Calculated properties

Q: What does r2SCAN give for TiMo3 in Cmmm, no. 65 (remark: without LO-TO splitting)?
A: The highest-frequency Γ mode without LO–TO splitting is 256 1/cm.